[ωB97M-V//ωB97X-D3(BJ)] gas-phase dissociative ionization e⁻ + Mo(O)Me → MoO⁺ + CH3 + 2 e⁻ (remark: not checked against measurements; a ground state's spin is unsure): thermochemical threshold at 0 K = 10.42 eV
[r2SCAN meta-GGA] InGaZnO4 (space group P2/m), N on O's site next to Si on Ga's site, Ga and Zn ordered in rows, charge 0, C1 symmetry, local vibrational mode: the 2nd highest of 4, mainly a stretch of O-Si (remark: its lab check passed, but had no case like this): harmonic vibrational frequency = 831 cm^-1, ω_harm (defect ²⁸Si → ³⁰Si) = 822 cm^-1, ν̃_harm (¹⁴N → ¹⁵N at the defect's N) = 830 cm^-1, ω_harm (¹⁶O→¹⁸O, one O at 1.66 Å from defect Si) = 809 cm^-1
[transition-state theory on HSE06-D3(BJ)//r2SCAN+rVV10] a-Si3N4 surface bearing 4.3 NH2 groups and 4.3 NH groups per nm², reaction [CHO2]* + HfCl4 → Cl* + [CHO2]HfCl3 at a full inhibitor layer of HCOOH (bound by HCOOH + NH2* → CHO2* + NH3; 4.3 per nm²), at a gas pressure of 10 Pa, in a 1.16 nm² simulation cell (remark: not checked against measurements; its edge-sharing tetrahedra may be unusually reactive; one patch of a glass that a learned potential made; the slab has a lower form; with estimated vibrations): log₁₀ of the net reaction rate per surface site (s⁻¹) at 150 °C, side reactions ignored = -12.3, log₁₀ of the net reaction rate per surface site (s⁻¹) at 250 °C, side reactions ignored = -7.7, log₁₀ of the net reaction rate per surface site (s⁻¹) at 350 °C, side reactions ignored = -4.7
[r2SCAN meta-GGA] hafnia (HfO2) (space group Pca21), Mo(i) migration, path: the lowest for long-range travel along one line, charge +2 (remark: a change of spin could lower the barrier; a rival form or path lies close; not checked against measurements): migration volume (positive if pressure raises the barrier) = -0.1 Å3, dE_m/dε for in-plane biaxial strain, (001) plane (ε > 0 in tension) = 75 meV/%, strain sensitivity of the diffusion (migration) barrier, ∂Em/∂ε, uniaxial stress along [100], tension positive = 3 meV/%
[ωB97M-V without VV10//ωB97X-D3(BJ)] gaseous Al(CF3)Cl, name: chloro(trifluoromethyl)aluminium (remark: not checked against measurements): mean electronic polarisability at zero frequency = 9.39 Å3
[B2GP-PLYP-D3(BJ)//ωB97X-D3(BJ)] gas-phase dissociative ionization e⁻ + MoO2(NMe2)2 → MoO2(NMe2) + NMe2⁺ + 2 e⁻ (remark: not checked against measurements; a ground state's spin is unsure; the ion is taken intact, though it has a lower isomer): thermochemical threshold at 0 K = 12.35 eV
[HSE06 hybrid DFT] diamond cubic silicon (space group Fd-3m), pair made of a substitutional gold impurity and a substitutional carbon impurity, charge 0, spin 1/2, about Cs symmetry, nucleus: Si with 4 Si at 2.35 to 2.37 Å, 3.88 Å from the atom with the most spin, mean of 2 alike: site spin magnetisation (Voronoi-cell integration) = 0.034 electrons, s contribution to the site's PAW-sphere spin magnetisation = 0.003 electrons, integrated p spin density inside the atomic PAW sphere = 0.014 electrons, d-projected spin magnetization within the atom's PAW sphere = 0.001 electrons
[HISS + transition-state theory with a kT/h prefactor] near-interface regular oxygen atom, a-HfO2 on a-InGaZn4O7, 3.7 Å into the amorphous HfO2 from interface 1, total charge +1, reaction: O-H → H on another O, sought towards the channel's middle (remark: one path at one site in one model; may include a change elsewhere in the stack; not checked against measurements): log10 kf (kf in s⁻¹, ZPE-corrected) at 125 °C = 5.4, log10 kf (kf in s⁻¹, ZPE-corrected) at 400 °C = 8.7, log10 of the backward rate constant in s⁻¹, including ZPE correction, at 125 °C = 11.0, log10 of the backward rate constant in s⁻¹, including ZPE correction, at 400 °C = 12.0
[r2SCAN+rVV10] polar Pca2₁ phase of HfO2 with 3.12 cat.% Al and 3.12 cat.% Nb, zero stress, single Hf30AlNbO64 SQS, single domain, axis 1 ∥ long axis, axis 3 ∥ P (fluorite reference) (remark: not checked against measurements): second-order elastic constant C11 = 381 GPa, second-order elastic constant C22 = 409 GPa, second-order elastic constant C33 = 406 GPa, second-order elastic constant C23 = 132 GPa, second-order elastic constant C13 = 109 GPa, second-order elastic constant C12 = 143 GPa
[r2SCAN meta-GGA] amorphous multicomponent oxide with In, Ga and Zn cations in a mole ratio of 3:1:2, In atom (bonded to 5 O and 1 H; to 6 O without the defect; 2.35 Å from the defect) at an O vacancy holding one H (charge -1; as H on metal; the missing O was bonded to 2 In and 1 Ga; nearest metals Ga at 1.8 Å, In at 2.2 Å, In at 2.4 Å, Ga at 3.4 Å and Zn at 3.5 Å) (remark: not checked against measurements; a learned potential made the glass; it may ionize in a larger cell; metals trap two of the electrons, and in HSE06 such forms are almost never as stable as charge +1; without the cell's charged background, about 0.2 eV higher per unit of positive charge; with the core hole its sign may differ): In 1s BE shift (initial state only) vs. mean In BE of the defect-free film = -0.26 eV, In 1s binding energy shift in the initial-state approximation, relative to the same atom without the defect = 0.17 eV
[r2SCAN meta-GGA] V_O defect in the interface region of a-Al2O3 on a-InGa3Zn2O8, 5.1 Å into the amorphous Al2O3 from interface 2, total charge +1, reaction: H in the O vacancy → the vacancy + H on a nearby anion (remark: one path at one site in one model; the products have a lower arrangement; only H's modes are counted; not checked against measurements): ZPE(TS) − ZPE(initial state), H isotope = -0.086 eV, zero-point energy contribution to the forward reaction barrier for deuterium = -0.060 eV, zero-point energy correction to the reverse barrier for hydrogen = -0.134 eV, ZPE(transition state) − ZPE(final state) for deuterium = -0.095 eV, zero-point vibrational energy (ZPVE) correction to the energy of reaction, with H = 0.048 eV, ZPE correction to the reaction energy (D) = 0.034 eV
[RPBE//rev-vdW-DF2] Al(CH3)Cl2 adspecies on the Al termination of Al3Ta(110) (remark: the same calculation in rev-vdW-DF2 missed its lab check on binding energies): adsorption free energy in the harmonic approximation at 200 °C and 10 Pa = 0.16 eV, adsorption free energy in the harmonic approximation at 300 °C and 10 Pa = 0.42 eV, adsorption free energy in the harmonic approximation at 400 °C and 10 Pa = 0.68 eV
[r2SCAN meta-GGA] amorphous In-Zn oxide (In:Zn = 1:3), Zn atom (bonded to 3 O; to 5 O without the defect; 1.92 Å from the defect) at an O vacancy (charge 0; the missing O was bonded to 1 In and 3 Zn; nearest metals In at 1.7 Å, Zn at 1.8 Å, Zn at 1.9 Å, Zn at 2.3 Å and Zn at 3.4 Å) (remark: not checked against measurements; a learned potential made the glass; with the core hole its sign may differ): Zn 1s BE shift (initial state only) vs. mean Zn BE of the defect-free film = 0.57 eV, Zn 1s binding energy shift in the initial-state approximation, relative to the same atom without the defect = 0.57 eV
[rev-vdW-DF2] free-standing monolayer 2H-MoS2 (remark: such values missed their lab check): VBM w.r.t. vacuum = -6.16 eV
[DD-PBE0] interstitial F in amorphous In-Ga-Zn oxide (In:Ga:Zn = 3:1:1), at a site where it rests at charge -1 as a fluoride ion, with F bonded to In at 2.24 Å, In at 2.43 Å, In at 2.49 Å, Fermi level at the conduction band minimum, against ½F2 (remark: a learned potential made the glass; not checked against measurements; one site in one model): formation energy in charge state -1 = -3.28 eV
[ωB97X-D3(BJ)] gaseous TaCl5(PH3), name: pentachloro(phosphine)tantalum: zero-point vibrational energy (ZPVE) = 0.946 eV
[optB86b-vdW] few-layer MoSe2 (N = 4, stacking order AbA BcB CbC AcA), stacking notation starts at the bottom, capitals mark anions (remark: not checked against measurements): out-of-plane distance between the interfacial atomic planes of layers 1 and 2 from the bottom = 3.167 Å, out-of-plane distance between the interfacial atomic planes of layers 2 and 3 from the bottom = 3.174 Å, out-of-plane distance between the interfacial atomic planes of layers 3 and 4 from the bottom = 3.167 Å
[CCSD(T)//ωB97X-D3(BJ)] gaseous FeI, name: iron monoiodide (remark: not checked against measurements; a ground state's spin is unsure): IP_vert = 7.76 eV, ionization energy (adiabatic) = 7.68 eV, adiabatic electron affinity (AEA) = 1.77 eV
[harmonic transition-state theory on optB88-vdW//rev-vdW-DF2] reaction Ti(N(CH3)2)4* → Ti(N(CH3)2)3* + N(CH3)2* on Si-terminated C54-TiSi2(111) precovered with 8.8 Cl per nm², cell cross-section 1.82 nm^2 (remark: the same calculation in rev-vdW-DF2 missed its lab check on clean surfaces' barriers; the surface itself rearranges; an adsorbed state may be short-lived; only a state on top of the layer, and a chemisorbed one may have been missed; the layer rearranges into a higher form than its reference, and a lower one may exist; may include a further rebuilding of the surface; only an estimate, as no saddle converged; may be too fast, as any rise to the separated fragments isn't counted): decadic logarithm of the forward rate coefficient in s⁻¹ at 200 °C = 1.2, decadic logarithm of the forward rate coefficient in s⁻¹ at 300 °C = 2.5, decadic logarithm of the forward rate coefficient in s⁻¹ at 400 °C = 3.5
[ωB97M-V//ωB97X-D3(BJ)] the gas-phase ion-pair formation e⁻ + IrCl2(OH) → IrCl2⁺ + OH⁻ + e⁻ (remark: not checked against measurements; a ground state's spin is unsure): thermochemical threshold at 0 K = 10.84 eV
[HSE06 ΔSCF] SiO2/Si(110), O atom (bonded to 1 H at 0.97 Å and 2 Si at 1.74 to 1.87 Å; bonded to the added H; 1.0 Å into the amorphous SiO2 from the interface) at interstitial H (charge +1; 1.2 Å into the amorphous SiO2 from the interface) in a stack (remark: atoms' shifts narrowly missed their lab check; one small model of the interface): defect-induced shift in the O 1s binding energy of the same atom = 3.46 eV
[r2SCAN+rVV10] Si:ZrO2 (monoclinic P21/c, 12.5% cation substitution, adjacent cation planes ⊥ polar-phase a axis filled in sequence), fully relaxed Zr28Si4O64 supercell (remark: not checked against measurements; the monoclinic phase is strongly distorted): one third of the trace of the optical dielectric tensor = 4.70
[ωB97X-D3(BJ)] gaseous InMe3(C2H4), name: (ethylene)trimethylindium: zero-point vibrational energy (ZPVE) = 4.342 eV
[r2SCAN+rVV10] monoclinic P21/c HfO2 with 3.12% cation-site Ca doping and 1.56% of O sites vacant for charge compensation, in-plane cell vectors of the polar phase's (111) plane scaled by 0% biaxial strain, own orientation of lowest energy, one special quasi-random Hf31CaO63 cell (remark: not checked against measurements; the monoclinic phase is strongly distorted): mean static relative permittivity at constant strain = 25.6, εr,⊥ (static, clamped), long axis ~55° and twofold axis ~55° to the film's normal, normal within its acute angle = 20.2, one third of the trace of the optical dielectric tensor = 4.50, lowest principal clamped static permittivity ε^S = 15.2, intermediate principal static dielectric constant at constant strain = 21.9, maximum principal static dielectric constant, strain-clamped = 39.5
[DFT (PBEsol)] wz-GaN with a cation-site Sc concentration of 41.7%, film orientation (0001), -2% biaxial strain, single quasi-random Ga28Sc20N48 supercell, mono-domain (remark: not checked against measurements): second-order elastic constant C11 = 275 GPa, second-order elastic constant C12 = 148 GPa, second-order elastic constant C13 = 130 GPa, second-order elastic constant C33 = 244 GPa, second-order elastic constant C44 = 60 GPa
[DFT-LDA] RP-structured Ca4Zr3O10, stress-free, space group P21/c, the ideal Ruddlesden-Popper cell's axes a ≤ b, single domain at 0 K and fixed strain (remark: not checked against measurements; the Ruddlesden-Popper cell can't hold tilts that may lower it): dielectric constant along b between fields of ±1 MV/cm = 26.0, electric-field-induced polarisation in the b direction under 1 MV/cm = 2.21 μC/cm2, ESD at 1 MV/cm along b = 1.11 J/cm³
[transition-state theory on HSE06-D3(BJ)//r2SCAN+rVV10] model native oxide of Mo: a-MoO3, 4.1 OH nm⁻², MoO2Cl2 adsorbed on a full inhibitor layer of butylphosphonic acid (bound by BuPO3H2 + OH* → PC4H10O3* + H2O; 3.4 per nm²), at a gas pressure of 10 Pa, in a 1.46 nm² simulation cell (remark: not checked against measurements; one patch of a glass that a learned potential made; with estimated vibrations): base-10 logarithm of the equilibrium fractional coverage of the intact adsorbate at 400 °C, without reactions = -8.9
[PBEsol on HSE06 geometries] alpha-Al2O3 (space group R-3c), Mg on Al's site next to a vacancy of Al, charge -1, spin 1/2, about C1 symmetry, nucleus: Al with 6 O at 1.76 to 2.08 Å, 1.92 Å from the atom with the most spin (remark: the ground state is unsure; the isotropic part lacks core polarization): a_iso(²⁷Al) = -13.6 MHz, ²⁷Al anisotropic hyperfine constant b (A∥ = a + 2b) = 0.92 MHz
[RPBE on rescaled r2SCAN geometries] tantalum (Ta) (space group Im-3m), suspended 0.98 nm diameter [111]-oriented nanowire, 12-atom repeat unit (remark: functionals differ widely on its moments): density of states at the Fermi level = 1.28 states/(eV atom)
[LAK on r2SCAN geometries] amorphous multicomponent oxide with In, Ga and Zn cations in a mole ratio of 1:3:6, In atom (bonded to 6 O at 2.08 to 2.28 Å), melt-quench model no. 2, without defects (remark: such values missed their lab check, which had only other elements; a learned potential made the glass): ¹¹⁵In NMR quadrupolar coupling parameter C_Q = 114 MHz
[optB88-vdW//rev-vdW-DF2] WOF adsorbed on Si-terminated t-WSi2(112) (remark: the same calculation in rev-vdW-DF2 missed its lab check on binding energies): adsorption free energy in the harmonic approximation at 200 °C and 10 Pa = -4.30 eV, adsorption free energy in the harmonic approximation at 300 °C and 10 Pa = -4.01 eV, adsorption free energy in the harmonic approximation at 400 °C and 10 Pa = -3.72 eV
[DFT (PBEsol)] CaPtIn2 (space group Cmcm), DFT-r2SCAN optimised structure, a0 < c0 < b0: average carrier speed at the Fermi level = 7.21 ×10⁵ m/s